Calculated properties

Formula & System & Functional & Result \\
\hline
gaseous FeBr(CO)3⁻ & triplet, anion of: bromotricarbonyliron & ωB97X-D3(BJ) & zero-point vibrational energy (ZPVE) 0.663 eV; lowest harmonic frequency 50 1/cm; highest normal-mode frequency (harmonic) 2090 1/cm \\
gaseous InMe3(CO)⁻ & doublet, anion of: carbonyltrimethylindium & ωB97X-D3(BJ) & zero-point vibrational energy (ZPVE) 3.001 eV \\